## Li4Ti9O20 (I41/a, no. 88)
r2SCAN+DMFT at 600 K results
fraction of states at the poorer edge of the gap from a single magnetic species in dynamical mean-field theory: 0.00 %

## Sr3Ni3Ga4 (R3m, no. 160)
r²SCAN results
enthalpy of formation: -0.5 eV atom⁻¹

## BaIn2Bi (Cmcm)
r2SCAN+rVV10 results
enthalpy of formation: -0.6 eV atom⁻¹

## Na2PdS2 (Cmc21, no. 36), light: 405, lifetime: 1, gap: G0W0, bands: semilocal
G₀W₀@r2SCAN, with r2SCAN's spin-orbit correction results
calculated bandgap of the PV cell absorber: 2.32 eV

## Mg3Rh3Ge (R-3m, no. 166)
r²SCAN results
bulk modulus B: 126 GPa

## LiFeMoO4Cl (P21/m)
r2SCAN+U results
bulk modulus B: 58 GPa

## MgSnF6 (R-3, no. 148)
r²SCAN results
enthalpy of formation: -3.2 eV atom⁻¹

## BaMg2Bi2 (P-3m1, no. 164)
r²SCAN results
shear modulus μ: 24 GPa
tensile modulus: 59 GPa

## Mg3FeO4 (C2/m, no. 12)
DFT (HSE06) results
HSE06 generalized Kohn–Sham gap underlying the G₀W₀ calculation: 2.97 eV

## antifluorite Rb2Te (Fm-3m)
r²SCAN results
theoretical density: 3.17 g/cm^3
energy relative to competing phases: -168 meV atom⁻¹
cohesive energy: 2.46 eV atom⁻¹
experiment: Rb2Te (phase not stated): density = 3.62 g/cm³ (pycnometric)

## LiCaPaF8 (Pmmm, no. 47)
r²SCAN results
mean atomic volume: 14 Å^3/atom

## CrMnSi2 (P21, no. 4), (10-1) surface
r²SCAN results
γ_surf: 2.0 J m-2